formula  system  method  remark  result
hydroxylated monoclinic HfO2 (-111) facet with 2.3 terminal OH and 2.3 μ-OH groups per nm²  surface Hf atom (bonded to 6 O and H; 1.6 Å below the adsorbate-free surface's top heavy atom) beside the adsorbed product of the step O-Hf(NMe2)3* → O-HfH(NMe2)2* + MeN=CH2 (earlier: Hf(NMe2)4 binds at O-H and loses NMe2 as HNMe2), at a coverage of 0.76/nm²  HSE06 ΔSCF on r2SCAN+rVV10 geometries  its lab check passed, but had no case like this; the product may have lower forms; less sure for a transition metal in a compound  ΔEB(Hf 4f7/2) relative to the substrate line 0.03 eV
bare α-Al2O3(0001)  Hf atom (bonded to 4 N, and to 3 O of the surface) of intact adsorbed Hf(NEtMe)4, coverage 0.73 per nm²  r2SCAN ΔSCF on r2SCAN+rVV10 geometries  not checked against measurements; less sure for a transition metal in a compound  Hf 4f7/2 binding energy minus that of Hf coordinated to 4 N in gas-phase TEMAHf 1.81 eV; initial-state part of the Hf 4f7/2 shift (relative to Hf bonded to 4 N in gaseous Hf(NEtMe)4) 2.74 eV; final-state (screening) part of the Hf 4f7/2 shift (relative to Hf bonded to 4 N in gaseous Hf(NEtMe)4) -0.93 eV
bare Ir(111) surface  Hf atom (in C6H18HfN3; bonded to 3 N, and to 3 Ir of the surface) of the adsorbed product of the step Hf(NMe2)4 → Hf(NMe2)3* + NMe2*, at a coverage of 0.98/nm²  PBEsol ΔSCF on r2SCAN+rVV10 geometries  not checked against measurements; the product may have lower forms; less sure for a transition metal in a compound  core-level Hf 4f7/2 binding-energy shift (relative to Hf bonded to 4 N in gaseous Hf(NMe2)4, after adding the adsorbate-free surface's work function) 0.55 eV
bare W(110) surface  Hf atom (bonded to 4 Cl, and to 4 W of the surface) of intact adsorbed HfCl4, at a coverage of 0.88/nm²  r2SCAN ΔSCF on r2SCAN+rVV10 geometries  not checked against measurements; less sure for a transition metal in a compound  XPS chemical shift of Hf 4f7/2 vs. Hf bonded to 4 Cl in HfCl4(g) (adsorbate-free surface work function added) -4.18 eV; initial-state contribution to ΔCEBE(Hf 4f7/2) w.r.t. Hf bonded to 4 Cl in an isolated HfCl4 molecule, with the work function φ of the adsorbate-free slab added -1.09 eV; screening contribution to the Hf 4f7/2 binding energy shift with respect to Hf bound to 4 Cl in gaseous HfCl4, with the work function of the adsorbate-free surface added -3.09 eV
(101) face of alpha-cristobalite SiO2 carrying 4.9 hydroxyls per square nanometre as single silanols  Hf atom (in C13H17HfO4; bonded to O and 6 C, and to 2 O of the surface) of the adsorbed product of the step O-Hf(MeCp)2(OMe)* + O3 → O-Hf(MeCp)(OMe)(MeCpO3)* (earlier: Hf(MeCp)2Me(OMe) binds at O-H and loses Me as CH4), at a coverage of 0.61/nm²  r2SCAN ΔSCF on r2SCAN+rVV10 geometries  not checked against measurements; the product may have lower forms; less sure for a transition metal in a compound  core-level Hf 4f7/2 binding-energy shift (relative to Hf bonded to O and 11 C in gaseous Hf(MeCp)2Me(OMe)) 1.09 eV; initial-state part of the Hf 4f7/2 shift (relative to Hf bonded to O and 11 C in gaseous Hf(MeCp)2Me(OMe)) 1.54 eV; final-state (screening) part of the Hf 4f7/2 shift (relative to Hf bonded to O and 11 C in gaseous Hf(MeCp)2Me(OMe)) -0.45 eV
hydroxylated MgO(111), with 13.1 bridging OH per nm²  Hf atom (bonded to 4 Cl, and to 3 O of the surface) of intact adsorbed HfCl4, coverage 1.09 per nm²  r2SCAN ΔSCF on r2SCAN+rVV10 geometries  not checked against measurements; less sure for a transition metal in a compound  Hf 4f7/2 binding energy shift relative to Hf bonded to 4 Cl in gas-phase HfCl4 -4.41 eV; Hf 4f7/2 binding-energy shift excluding final-state relaxation, relative to Hf coordinated to 4 Cl in gaseous HfCl4 -3.38 eV; final-state contribution to the Hf 4f7/2 core-level shift relative to Hf bonded to 4 Cl in gas-phase HfCl4 -1.03 eV
bare Ru(0001) surface  Hf atom (bonded to 12 C) of intact adsorbed HfCp2Me2, at a coverage of 0.99/nm²  RPBE ΔSCF on r2SCAN+rVV10 geometries  not checked against measurements; at best metastable, as a reacted form is lower; a charge-transfer final state, so the main line may lie higher; less sure for a transition metal in a compound  core-level Hf 4f7/2 binding-energy shift (relative to Hf bonded to 12 C in gaseous HfCp2Me2, after adding the adsorbate-free surface's work function) -0.23 eV
H/Si(100)-(2×1) (1 ML, one H per dimer atom)  Hf atom (in Br3Hf; bonded to 3 Br, and to Si of the surface) of the adsorbed product of the step Si-H* + HfBr4 → Si-HfBr3* + HBr, at a coverage of 0.85/nm²  r2SCAN ΔSCF on r2SCAN+rVV10 geometries  not checked against measurements; the product may have lower forms; less sure, as electrons probably drifted into a level that the hole pulls down; less sure for a transition metal in a compound  Hf 4f7/2 binding energy shift relative to Hf bonded to 4 Br in gas-phase HfBr4 -2.33 eV; final-state contribution to the Hf 4f7/2 core-level shift relative to Hf bonded to 4 Br in gas-phase HfBr4 -1.92 eV
(111)-oriented TiN with O on every N site of the next growth layer and H attached to one of every three such O atoms  Hf atom (in Cl3Hf; bonded to 3 Cl, and to 3 O of the surface) of the adsorbed product of the step O-H* + HfCl4 → O-HfCl3* + HCl, at a coverage of 1.08/nm²  r2SCAN ΔSCF on r2SCAN+rVV10 geometries  not checked against measurements; an idealized termination; the product may have lower forms; less sure for a transition metal in a compound  XPS chemical shift of Hf 4f7/2 vs. Hf bonded to 4 Cl in HfCl4(g) (adsorbate-free surface work function added) -3.98 eV; initial-state contribution to ΔCEBE(Hf 4f7/2) w.r.t. Hf bonded to 4 Cl in an isolated HfCl4 molecule, with the work function φ of the adsorbate-free slab added -1.83 eV; screening contribution to the Hf 4f7/2 binding energy shift with respect to Hf bound to 4 Cl in gaseous HfCl4, with the work function of the adsorbate-free surface added -2.15 eV